Calculated properties

Crystal	Space group	Case	Method	Calculated minimum direct band gap [eV]	measured
ordered Sc0.25Al0.75N	P3m1	(0001) plane strained biaxially by +1%	DD-RSH-CAM	5.105	-
Cu2GeS2Te	Imm2	under uniaxial strain of +1% in the [010] direction	HSE12s	1.410	-
TlBiS2 (thallium bismuth disulfide)	R-3m	pressurized to 0.5 GPa	HSE06	0.871	TlBiS2 (R-3m) at ambient pressure: band gap = 0.4 eV
Bi2O2Se (bismuth oxyselenide)	I4/mmm	pressurized to 2.5 GPa	r2SCAN	1.906	-
Sr4SbTe2Cl	I4/mmm	-	LDA	1.060	-
half-Heusler CoTiAs	F-43m	pressurized to 8 GPa	HSE06	2.825	-
Ca2PtSe	P4/mmm	-	PBEsol	1.011	-
ordered LiNaSe0.5Te0.5	P4mm	-	MGGAC	2.967	-